## Al4 Fe5 V1 (space group P4/mmm)
r2SCAN meta-GGA results
V–Fe nearest-neighbor distance: 2.39 Å
Fe–Al nearest-neighbor distance: 2.48 Å

## ordered Hf0.25Zr0.75Al2 (space group P3m1)
r2SCAN meta-GGA results
minimum Al–Al interatomic distance: 2.57 Å
Hf–Al nearest-neighbor distance: 3.09 Å
Zr–Al nearest-neighbor distance: 3.09 Å

## CsCuScTe3 (space group P21/m)
r2SCAN+rVV10 results
Cu–Te nearest-neighbor distance: 2.59 Å
Sc–Te nearest-neighbor distance: 2.89 Å
Cs–Te nearest-neighbor distance: 3.77 Å

## Hf2 N2 Se1 (space group Immm)
r2SCAN meta-GGA results
Hf–N nearest-neighbor distance: 2.13 Å
Hf–Se nearest-neighbor distance: 2.77 Å

## Rh2 Si1 Y1 (space group Cmcm)
r2SCAN meta-GGA results
Rh–Si nearest-neighbor distance: 2.30 Å
Y–Rh nearest-neighbor distance: 2.98 Å

## Ce1 O2 Pr1 Te1 (space group I4mm)
r2SCAN meta-GGA results
Ce–O nearest-neighbor distance: 2.35 Å
Pr–O nearest-neighbor distance: 2.38 Å
Pr–Te nearest-neighbor distance: 3.53 Å

## magnesium tetrafluoroborate (Mg(BF4)2) (space group C2/m)
r2SCAN+rVV10 results
B–F nearest-neighbor distance: 1.34 Å
Mg–F nearest-neighbor distance: 1.96 Å

## RuPt (space group Pmmn)
r2SCAN meta-GGA results
Ru–Pt nearest-neighbor distance: 2.65 Å

## Ba2 Mg1 Pt4 Sn3 (space group P-4m2)
r2SCAN meta-GGA results
Pt–Sn nearest-neighbor distance: 2.70 Å
Mg–Pt nearest-neighbor distance: 2.73 Å
Ba–Pt nearest-neighbor distance: 3.55 Å

## Ag3 Cl8 (space group C2/m)
r2SCAN+rVV10 results
minimum Cl–Cl interatomic distance: 2.00 Å
Ag–Cl nearest-neighbor distance: 2.42 Å

## anti-NiAs-type rhodium monoboride
r2SCAN meta-GGA results
minimum B–B interatomic distance: 2.06 Å
Rh–B nearest-neighbor distance: 2.20 Å

## Ag2 Au1 Zn6 (space group C2/c)
r2SCAN meta-GGA results
minimum Zn–Zn interatomic distance: 2.61 Å
Au–Zn nearest-neighbor distance: 2.65 Å
Ag–Zn nearest-neighbor distance: 2.70 Å